dysprosium-doped tetragonal ZrO₂ (space group P42/nmc) with Dy on 18.8% of its cation sites and compensating vacancies on 4.69% of its O sites, relaxed lattice parameters and positions (zero stress), one Zr₂₆Dy₆O₆₁ SQS, no configurational averaging by r²SCAN+rVV10 (remark: nearer to cubic than to tetragonal) -> crystal density 6.576 g/cm³, effective polar phonon frequency ω_eff 244 cm⁻¹